First-principles data

amorphous oxide with a metal composition of In:Ga:Zn = 2:1:2, O atom (bonded to 1 Ga and 3 Zn; 3.04 Å from the defect) at an O vacancy holding two H (charge 0; as two H on metals; the missing O was bonded to 1 In, 1 Ga and 1 Zn; nearest metals Ga at 1.7 Å, Zn at 2.1 Å, In at 2.2 Å, Zn at 3.4 Å and Ga at 3.5 Å)
functional: HSE06 on r²SCAN geometries
remark: such values missed their lab check; a learned potential made the glass
quadrupole coupling C_Q of ¹⁷O: 3.04 MHz

AlH(CH3) adsorbed on Al/Rh-terminated RhAl(110) precovered with 3.0 CH2CHCH2 per nm², 1.01 nm² cell
functional: optB88-vdW//rev-vdW-DF2
remark: the same calculation in rev-vdW-DF2 missed its lab check on clean surfaces; a bond is so stretched that an adsorbate may be little more than its pieces
change in adsorption energy from the clean surface (positive if weaker): 0.26 eV

amorphous Ga-Zn-O with Ga:Zn = 1:1, H atom (of a hydroxyl; nearest O at 0.979 and 1.90 Å; its O has Zn at 1.96 Å (which has 4 O), Zn at 2.04 Å (4 O), Zn at 2.12 Å (4 O)) at interstitial H (charge +1; as a hydroxyl; nearest metals Zn at 2.4 Å, Zn at 2.4 Å, Zn at 2.6 Å, Ga at 2.7 Å and Zn at 2.7 Å)
functional: HSE06 on r²SCAN geometries
remark: such values missed their lab check, which had only other elements; a learned potential made the glass; includes a lasting rearrangement of the glass
quadrupole coupling C_Q of ²H: 0.252 MHz
field-gradient asymmetry η: 0.06

reaction MoO2(acac)2* → MoO2(CH3C(O)CHC(CH2)O)(acac)* + H* on Mo(321) precovered with 16.2 B per nm², 1.67 nm² cell, acac: acetylacetonate
functional: harmonic transition-state theory on RPBE//rev-vdW-DF2
remark: may be too fast, as any rise to the separated fragments isn't counted
log10 of the forward rate constant in s⁻¹ (200 °C): 2.2
log10 of the forward rate constant in s⁻¹ (300 °C): 3.9
log10 of the forward rate constant in s⁻¹ (400 °C): 5.1
log10 of the reaction probability per collision from the gas (300 °C): -5.9

clean Rh(111), F atom (bonded to Ta, and to Rh of the surface; one of 2 alike) of intact adsorbed TaF5, θ = 1.01 nm⁻²
functional: PBEsol ΔSCF on r²SCAN+rVV10 geometries
remark: not checked against measurements
core-level F 1s binding-energy shift (relative to F bonded to Ta in gaseous TaF5, a mean over 5 such atoms, after adding the adsorbate-free surface's work function): -3.73 eV

gaseous ScO(OH), name: hydroxooxoscandium
functional: G0W0@ωB97X-D3(BJ)//ωB97X-D3(BJ)
remark: not checked against measurements
binding energy of occupied level 7 (counted from the highest, with levels of like energy grouped): 38.2 eV

α-quartz SiO2 (space group P3_221), Mg_Si–Li_i pair, charge -1, atom: O with 1 Si at 1.57 Å, 1 Li at 1.86 Å and 1 Mg at 1.95 Å, 1.9 Å from the defect
functional: r²SCAN
Bader charge of O (ground state): -1.60 e
change in the Bader charge of O (from the perfect crystal): 0.02 e

amorphous In-Ga-O with In:Ga = 2:1, O atom (neighbours Ga at 1.80 Å (which has 4 O), Ga at 1.82 Å (4 O), In at 2.20 Å (6 O); 2.54 Å from the defect) at an O vacancy (charge +2; the missing O was bonded to 1 In and 2 Ga; nearest metals Ga at 2.6 Å, In at 2.7 Å, In at 2.9 Å, Ga at 2.9 Å and Ga at 3.5 Å)
functional: HSE06 ΔSCF on r²SCAN geometries
remark: not checked against measurements; a learned potential made the glass; includes a lasting rearrangement of the glass; without the cell's charged background, about 0.2 eV higher per unit of positive charge
core-level O 1s binding-energy shift (relative to its element's mean in the defect-free film): 0.64 eV